First-principles data

1. InTlCl6 (R-3): HSE06 computed min. direct gap 2.471 eV